tetragonal Bi2 Mg1 O4 (P4<sub>2</sub>/mbc) by DD-RSH-CAM with spin-orbit coupling => theoretical bandgap energy 4.05 eV
orthorhombic O5 Te1 Zn2 (Cmcm) by HSE06 hybrid DFT => theoretical bandgap energy 3.21 eV
tetragonal Nb10 O40 Pd1 Sr8 Tl4 W1 (P4/m) by r2SCANh => theoretical bandgap energy 1.96 eV
Sr16Hf15PoO48 (P-1) by r2SCAN0 => theoretical bandgap energy 5.46 eV
tetragonal Be1 O7 Pb2 Si2 (P4<sub>2</sub>/mnm) by DD-r2SCANH with spin-orbit coupling => theoretical bandgap energy 5.43 eV
orthorhombic Al3 Cu1 N5 P1 (C222<sub>1</sub>) by DD-r2SCANH with spin-orbit coupling => theoretical bandgap energy 3.55 eV
Ag2Al2TeS3 (C2) by G0W0 with spin-orbit coupling => theoretical bandgap energy 2.87 eV
tetragonal In4 N3 (P-4m2) by r2SCAN+rVV10 => theoretical bandgap energy 0.00 eV
monoclinic Cd1 La2 O6 Pd1 (P2<sub>1</sub>/c) by HSE06 hybrid DFT => theoretical bandgap energy 2.95 eV
rhombohedral ordered GeTe<sub>0.5</sub>Se<sub>0.5</sub> (R-3m) by HSE06 hybrid DFT => theoretical bandgap energy 0.48 eV
monoclinic F1 O4 Sc3 (Cc) by HSE06 hybrid DFT => theoretical bandgap energy 5.70 eV
monoclinic Al3 Co2 O8 Sc1 (P2<sub>1</sub>) by r2SCAN+U => theoretical bandgap energy 2.98 eV
Sc6GeN5 (P4mm), no spin by r2SCAN meta-GGA => theoretical bandgap energy 0.00 eV
triclinic Bi3 O16 Sn1 Ta3 W1 (P-1) by HSE06 hybrid DFT => theoretical bandgap energy 2.59 eV
trigonal S7 Se2 (P3<sub>1</sub>21) by HSE06 hybrid DFT => theoretical bandgap energy 2.76 eV
triclinic Ge1 Mg1 O8 V2 (P1) by HSE06 hybrid DFT => theoretical bandgap energy 4.47 eV